the aqueous conversion of [Si(C7H4O3)(OH)3]⁻ (trigonal bipyramidal, singlet, ligand bound by 1 carboxyl O and 1 phenolic O) to [Si(C7H5O3)(OH)4]⁻ (trigonal bipyramidal, singlet, ligand bound by 1 phenolic O, protonated at carboxyl O) (balanced by liquid water; ligand, in any protonation state: salicylate) was studied in r2SCAN-D4/SMD//B3LYP-D4 with no outer waters (remark: not checked against measurements), where its standard Gibbs free energy change at 25 °C equals 24.1 kJ/mol. Within LC-ωPBE-D3(BJ)/SMD//B3LYP-D4 with no outer waters, the aqueous conversion of [Ta(SO3)(OH)3(H2O)] (distorted octahedral, singlet, ligand bound by 2 O) to [Ta(HSO3)(OH)4(H2O)] (octahedral, singlet, ligand bound by 1 O, protonated at O) (balanced by liquid water; ligand, in any protonation state: sulfite) (remark: not checked against measurements) is found to have a standard Gibbs free energy change at 25 °C of 19.9 kJ/mol. Within r2SCAN-D4/SMD//B3LYP-D4 with no outer waters, the aqueous conversion of [TeO2F2(OH)2]²⁻ (octahedral, singlet) to [TeO3F2]²⁻ (trigonal bipyramidal, singlet) (balanced by liquid water) (remark: not checked against measurements) is found to have a standard Gibbs free energy change at 25 °C of 6.0 kJ/mol. Within LC-ωPBE-D3(BJ)/SMD//B3LYP-D4 with no outer waters, the aqueous conversion of [Co(C2H8N2)(H2O)4]³⁺ (octahedral, singlet, ligand bound by 2 amine N) to [Co(C2H9N2)(OH)(H2O)4]³⁺ (octahedral, singlet, ligand bound by 1 amine N, protonated at amine N) (balanced by liquid water; ligand, in any protonation state: ethylenediamine) (remark: not checked against measurements) is found to have a standard Gibbs free energy change at 25 °C of 44.7 kJ/mol. the aqueous conversion of [Co(C2H4O7P2)(H2O)3]⁻ (octahedral, quintet, ligand bound by 1 alcohol O and 2 phosphoryl O, protonated at phosphoryl O) to [Co(C2H4O7P2)(H2O)4]⁻ (octahedral, singlet, ligand bound by 2 phosphoryl O, protonated at alcohol O) (balanced by liquid water; ligand, in any protonation state: 1-hydroxyethane-1,1-diphosphonate) was studied in r2SCAN-D4/SMD//B3LYP-D4 with no outer waters (remark: not checked against measurements; a ligand is largely a radical, so the oxidation state is only formal), where its standard Gibbs free energy change at 25 °C equals -3.0 kJ/mol. Within ωB97M-V/SMD//B3LYP-D4 with no outer waters, the aqueous conversion of [Cu(C2H4NO2)2]⁻ (distorted T-shaped, singlet, ligand bound by 2 amine N and 1 carboxyl O) to [Cu(C2H4NO2)2]⁻ (seesaw, singlet, ligand bound by 2 amine N and 2 carboxyl O) (ligand, in any protonation state: glycinate) (remark: not checked against measurements) is found to have a standard Gibbs free energy change at 25 °C of -1.9 kJ/mol. Within ωB97M-V/SMD//B3LYP-D4 with no outer waters, the aqueous conversion of [Ga(C2O4)(OH)(H2O)3] (octahedral, singlet, ligand bound by 2 carboxyl O) to [Ga(C2O4)(OH)(H2O)2] (trigonal bipyramidal, singlet, ligand bound by 2 carboxyl O) (balanced by liquid water; ligand, in any protonation state: oxalate) (remark: not checked against measurements) is found to have a standard Gibbs free energy change at 25 °C of 11.8 kJ/mol. the aqueous conversion of [Ag(C2O4)(H2O)2]⁻ (tetrahedral, singlet, ligand bound by 2 carboxyl O) to [Ag(C2O4)(H2O)]⁻ (T-shaped, singlet, ligand bound by 2 carboxyl O) (balanced by liquid water; ligand, in any protonation state: oxalate) was studied in ωB97M-V/SMD//B3LYP-D4 with 12 explicit outer waters and a learned potential's vibrations (remark: not checked against measurements; unsure by about 10 kJ/mol), where its standard Gibbs free energy change at 25 °C equals 0.0 kJ/mol. Within PBE0-D3(BJ)/SMD//B3LYP-D4 with no outer waters, the aqueous conversion of [As(C2H4NO2)(OH)5]⁻ (octahedral, singlet, ligand bound by 1 amine N) to [AsO2(C2H4NO2)(OH)]⁻ (tetrahedral, singlet, ligand bound by 1 amine N) (balanced by liquid water; ligand, in any protonation state: glycinate) (remark: not checked against measurements) is found to have a standard Gibbs free energy change at 25 °C of -10.2 kJ/mol. the aqueous conversion of [SbF(OH)2(H2O)] (seesaw, singlet) to [SbF(OH)2(H2O)2] (square pyramidal, singlet) (balanced by liquid water) was studied in LC-ωPBE-D3(BJ)/SMD//B3LYP-D4 with no outer waters (remark: not checked against measurements), where its standard Gibbs free energy change at 25 °C equals 12.6 kJ/mol. the aqueous conversion of [WO2(HPO4)(OH)(H2O)2]⁻ (distorted octahedral, singlet, ligand bound by 1 phosphoryl O, protonated at phosphoryl O) to [WO2(HPO4)(OH)]⁻ (trigonal bipyramidal, singlet, ligand bound by 2 phosphoryl O, protonated at phosphoryl O) (balanced by liquid water; ligand, in any protonation state: phosphate) was studied in ωB97M-V/SMD//B3LYP-D4 with no outer waters (remark: not checked against measurements), where its standard Gibbs free energy change at 25 °C equals -7.5 kJ/mol. the aqueous conversion of [NbOF2(OH)(H2O)2] (distorted octahedral, singlet) to [NbOF2(OH)(H2O)] (trigonal bipyramidal, singlet) (balanced by liquid water) was studied in PBE0-D3(BJ)/SMD//B3LYP-D4 with no outer waters (remark: not checked against measurements), where its standard Gibbs free energy change at 25 °C equals 10.9 kJ/mol. Within r2SCAN-D4/SMD//B3LYP-D4 with no outer waters, the aqueous conversion of [Cu(NH3)3(H2O)2]²⁺ (square pyramidal, doublet) to [Cu(NH3)3(H2O)3]²⁺ (octahedral, doublet) (balanced with H2O(l)) (remark: not checked against measurements) is found to have a standard Gibbs free energy change at 25 °C of 2.7 kJ/mol. the aqueous conversion of [SnCl2(OH)3(H2O)]⁻ (octahedral, singlet) to [SnCl2(OH)3]⁻ (trigonal bipyramidal, singlet) (balanced by liquid water) was studied in r2SCAN-D4/SMD//B3LYP-D4 with no outer waters (remark: not checked against measurements), where its standard Gibbs free energy change at 25 °C equals 1.5 kJ/mol. the aqueous conversion of [Hf(O2)(OH)3(H2O)2]⁻ (distorted pentagonal bipyramidal, singlet, ligand bound by 2 O) to [Hf(O2)(OH)3(H2O)]⁻ (trigonal prismatic, singlet, ligand bound by 2 O) (balanced by liquid water; ligand, in any protonation state: peroxide) was studied in r2SCAN-D4/SMD//B3LYP-D4 with no outer waters (remark: not checked against measurements), where its standard Gibbs free energy change at 25 °C equals 5.0 kJ/mol. the aqueous conversion of [Hf(C3H2O4)(OH)3(H2O)]⁻ (distorted octahedral, singlet, ligand bound by 2 carboxyl O) to [Hf(C3H2O4)(OH)3(H2O)2]⁻ (octahedral, singlet, ligand bound by 1 carboxyl O) (balanced by liquid water; ligand, in any protonation state: malonate) was studied in PBE0-D3(BJ)/SMD//B3LYP-D4 with no outer waters (remark: not checked against measurements), where its standard Gibbs free energy change at 25 °C equals 17.8 kJ/mol. the aqueous conversion of [SnCl(OH)(H2O)2] (seesaw, singlet) to [SnCl(OH)] (bent, singlet) (balanced with H2O(l)) was studied in ωB97M-V/SMD//B3LYP-D4 with no outer waters (remark: not checked against measurements), where its standard Gibbs free energy change at 25 °C equals 11.1 kJ/mol. Within ωB97M-V/SMD//B3LYP-D4 with 12 explicit outer waters and a learned potential's vibrations, the aqueous conversion of [CoF2(H2O)4]⁺ (octahedral, singlet) to [CoF2(H2O)4]⁺ (octahedral, quintet) (remark: not checked against measurements; unsure by about 10 kJ/mol) is found to have a standard Gibbs free energy change at 25 °C of 22.0 kJ/mol. Within LC-ωPBE-D3(BJ)/SMD//B3LYP-D4 with no outer waters, the aqueous conversion of [WO(HO2)(O2)2(H2O)]⁻ (distorted pentagonal bipyramidal, singlet, ligand bound by 5 O, protonated at O) to [WO(H2O2)(O2)2(OH)]⁻ (pentagonal bipyramidal, singlet, ligand bound by 4 O and 1 OH, protonated at O and coordinated O) (balanced by liquid water; ligand, in any protonation state: peroxide) (remark: not checked against measurements; a structure keeps a stray imaginary mode) is found to have a standard Gibbs free energy change at 25 °C of -0.9 kJ/mol. the aqueous conversion of [Cu(C2O4)(OH)]²⁻ (linear, singlet, ligand bound by 1 carboxyl O) to [Cu(C2O4)(OH)]²⁻ (T-shaped, singlet, ligand bound by 2 carboxyl O) (ligand, in any protonation state: oxalate) was studied in LC-ωPBE-D3(BJ)/SMD//B3LYP-D4 with no outer waters (remark: not checked against measurements), where its standard Gibbs free energy change at 25 °C equals 1.8 kJ/mol. Within LC-ωPBE-D3(BJ)/SMD//B3LYP-D4 with no outer waters, the aqueous conversion of [In(C3H11N2)(OH)(H2O)4]³⁺ (octahedral, singlet, ligand bound by 1 amine N, protonated at amine N) to [In(C3H11N2)(OH)(H2O)5]³⁺ (pentagonal bipyramidal, singlet, ligand bound by 1 amine N, protonated at amine N) (balanced by liquid water; ligand, in any protonation state: 1,3-diaminopropane) (remark: not checked against measurements) is found to have a standard Gibbs free energy change at 25 °C of 34.7 kJ/mol. the aqueous conversion of [Cu(C3H6NO2)(H2O)4]⁺ (octahedral, doublet, ligand bound by 1 amine N and 1 carboxyl O) to [Cu(C3H6NO2)(H2O)2]⁺ (square planar, doublet, ligand bound by 1 amine N and 1 carboxyl O) (balanced by liquid water; ligand, in any protonation state: L-alaninate) was studied in r2SCAN-D4/SMD//B3LYP-D4 with no outer waters (remark: not checked against measurements), where its standard Gibbs free energy change at 25 °C equals 7.7 kJ/mol. the aqueous conversion of [Zr(C3H3O4)(OH)(H2O)5]²⁺ (dodecahedral, singlet, ligand bound by 2 carboxyl O, protonated at carboxyl O) to [Zr(C3H3O4)(OH)(H2O)4]²⁺ (pentagonal bipyramidal, singlet, ligand bound by 2 carboxyl O, protonated at carboxyl O) (balanced by liquid water; ligand, in any protonation state: malonate) was studied in ωB97M-V/SMD//B3LYP-D4 with no outer waters (remark: not checked against measurements), where its standard Gibbs free energy change at 25 °C equals -4.4 kJ/mol. Within r2SCAN-D4/SMD//B3LYP-D4 with no outer waters, the aqueous conversion of [Cu(C2HO4)(H2O)5]⁺ (octahedral, doublet, ligand bound by 1 carboxyl O, protonated at carboxyl O) to [Cu(C2HO4)(H2O)4]⁺ (square pyramidal, doublet, ligand bound by 1 carboxyl O, protonated at carboxyl O) (balanced by liquid water; ligand, in any protonation state: oxalate) (remark: not checked against measurements) is found to have a standard Gibbs free energy change at 25 °C of 2.0 kJ/mol.